PBEsol gives PbMnC2O6 (space group No. 166) a net magnetic moment of 0.50 μB per atom.
HSE06 predicts that NaP3O8 (space group No. 12) (-3% uniaxial strain along [001], other dimensions held) has a calculated smallest direct gap of 6.936 eV.
r²SCAN0 gives Zn3Hg3Se5Te (space group No. 156) a calculated smallest direct gap of 0.633 eV.
PET-OMat-S (machine-learned potential) gives Zr3Pd2Ni2Bi2As2 (space group No. 6) a formation energy of -0.57 eV per atom.
PET-OMat-S (machine-learned potential) gives Ni2Cu2InSn (space group No. 187) a shear modulus (Hill average) of 22.61 GPa, a Young's modulus (Hill average) of 63.85 GPa, an elastic constant C11 of 166.9 GPa, an elastic constant C12 of 146.6 GPa, an elastic constant C13 of 60.18 GPa and an elastic constant C33 of 223.7 GPa.
PET-MAD-S 1.6 (machine-learned potential) gives Sn3Pb3C4Ge2 (space group No. 25) (-3% uniaxial strain along [100], other dimensions held) an energy relative to the unstrained cell of 8.413 meV/atom and a uniaxial stress, positive in tension of -4.320 GPa.
HLE17 predicts that C14H8Te2 (space group No. 14) has a hole mass (harmonic mean over directions) of 2.440 m_e.
r2SCAN gives KMoOsO6 (space group P312) a lattice constant a of 5.241 Å, a lattice constant c of 5.846 Å, a density of 5.031 g/cm³ and a mean distance to the nearest neighbour of 2.023 Å.
rVV10 gives CH6F6N3As (space group No. 166) (at 4.5 GPa) (remark: without LO-TO splitting) a highest zone-center phonon frequency of 3598 cm⁻¹.
r2SCAN gives Rb4O8ICl3 (space group Imm2) (+2% uniaxial strain along [010], other dimensions held) a mean distance to the nearest neighbour of 1.978 Å, a shortest distance from O to its first shell of neighbours of 1.574 Å and a longest distance from O to its first shell of neighbours of 1.869 Å.
r²SCAN+rVV10 gives BaRhO6I (space group P312) (at 5 GPa) a volume of 14.4 Å³ per atom.
PBEsol predicts that ScHfCoNi (space group No. 216) (+1.12% shear strain between [001] and [110]) has a density of states within about 0.2 eV of the Fermi level of 0.848 states/eV per atom, a mean Fermi velocity of 4.120 10⁵ m/s, an energy relative to the unstrained cell of 0.325 meV/atom and a shear stress of 0.623 GPa.
PET-MAD-S 1.6 (machine-learned potential) predicts that Ta2Ir5RuGe4 (space group No. 139) (+0.8% biaxial strain in the (001) plane) has a volume of 14.8 Å³ per atom.
AM05 predicts that BaZrV2O8 (space group P-3m1) (remark: doubtful: it includes the strain energy of another functional's geometry) has a formation energy of -2.93 eV per atom.
MACE-MPA-0 (machine-learned potential) predicts that LaYBiO2 (space group No. 123) has a volume of 22.0 Å³ per atom.
r²SCANh gives Sr2CrTaO6 (space group No. 87) (remark: not the ground state) an onset of strong absorption (10 per μm) of 5.242 eV, a reflectance at 589 nm of 13.04 %, a refractive index at 589 nm of 2.131, an extinction coefficient at 589 nm of 0.000, a refractive index at 193 nm of 2.684 and an extinction coefficient at 193 nm of 0.570.
r2SCAN predicts that Sn2Pb2SSe3 (space group P3m1) (at 3 GPa) has a volume of 31.9 Å³ per atom.
r2SCAN gives BaCrPO6 (space group P312) an elastic Debye temperature of 477.7 K.
PBEsol predicts that Hf5TiC2N4 (space group C2/m) (+0.5% biaxial strain in the (001) plane) has a volume of 11.4 Å³ per atom.
MACE-MPA-0 (machine-learned potential) gives CuPTe3 (space group No. 136) a formation energy of 0.04 eV per atom.
r²SCAN+SOC predicts that Y4Zn2Al (space group R-3m) (remark: doubtful: it includes the strain energy of another functional's geometry) has a formation energy of -0.26 eV per atom.
HSE06 predicts that Ba3Ca2Nb4O15 (space group P3m1) (remark: doubtful: the result may have an error that comes from the set-up or the analysis) has a mean distance from the Ca site to its first shell of neighbours of 2.711 Å.
BEEF-vdW predicts that MgCoPd2B (space group No. 123) has a formation energy of -0.29 eV per atom.
r2SCAN gives Y2MnCu4As3 (space group No. 115) (remark: doubtful: it includes the strain energy of another functional's geometry) a formation energy of -0.60 eV per atom.
WC predicts that Na2CAs2 (space group No. 139) (remark: doubtful: the cell is unstable against strain in DFT) has an elastic constant C11 of 37.80 GPa, an elastic constant C12 of 7.57 GPa, an elastic constant C13 of 5.97 GPa, an elastic constant C33 of 4.11 GPa and an elastic constant C44 of -4.97 GPa.
r2SCAN gives Mg2CdCu4O7 (space group No. 160) a calculated band gap of 0.00 eV.
r2SCAN predicts that Mn4CoNi3 (space group No. 42) has a formation energy of -0.13 eV per atom.
PET-OMAD-S (machine-learned potential) predicts that α-yttrium pyrosilicate (-0.5% uniaxial strain along [001]) has an energy relative to the unstrained cell of 0.132 meV/atom and a uniaxial stress, positive in tension of -0.688 GPa.
PBEsol gives Al2GeSe (space group No. 122) a bulk modulus of 60 GPa.
PBEsol predicts that AgCu2AsSe4 (space group No. 121) has a bulk modulus of 67 GPa.
rev-vdW-DF2 gives Mg2Cu3ZnO6 (space group Pm) (remark: doubtful: a missing or small moment may come from starting with too little spin, or none) a density of states within about 0.4 eV of the Fermi level of 0.287 states/eV per atom.
MACE-MPA-0+D3(BJ) (machine-learned potential) predicts that Ga5As2Sb3 (space group No. 119) has a volume of 26.3 Å³ per atom.